First-principles data

I-42d CuInTe2 (103)/Fm-3m CrN (100) by r2SCAN+rVV10 with HSE06 band edges => barrier height for holes going from the film to the substrate 0.768 eV, barrier height for electrons going from the substrate to the film -0.0191 eV
P4/nmm AgLaOS(102) on I-42d CuGaTe2(110) by r2SCAN+rVV10 with HSE06 band edges => barrier height for holes going from the film to the substrate -0.751 eV, barrier height for electrons going from the substrate to the film 0.443 eV
Immm CsO (011)/Fddd InOF (100) by r2SCAN+rVV10 with HSE06 band edges => barrier height for holes going from the film to the substrate 3.23 eV, barrier height for electrons going from the substrate to the film 3.31 eV
P-421m BaSe3 (100)/F-43m ZnTe (110), fit 3 by r2SCAN+rVV10 with HSE06 band edges => barrier height for holes going from the film to the substrate -0.669 eV, barrier height for electrons going from the substrate to the film -0.845 eV
C2/m MnPS3(001) on P-3c1 Mg4Nb2O9(0001) by r2SCAN+rVV10 with HSE06 band edges => barrier height for holes going from the film to the substrate -0.363 eV, barrier height for electrons going from the substrate to the film -2.62 eV
P63mc AlN (11-20)/R-3m Sb2Te3 (0001) by r2SCAN+rVV10 with HSE06 band edges => barrier height for holes going from the film to the substrate -1.58 eV, barrier height for electrons going from the substrate to the film 3.85 eV
P63/mmc K3Sb (0001)/R-3m Bi2Te3 (0001) by r2SCAN+rVV10 with HSE06 band edges => barrier height for holes going from the film to the substrate 0.936 eV, barrier height for electrons going from the substrate to the film 1.54 eV
F-43m AlSb(100) on I-4 ZnAl2Te4(100) by r2SCAN+rVV10 with HSE06 band edges => barrier height for holes going from the film to the substrate 0.475 eV, barrier height for electrons going from the substrate to the film -0.167 eV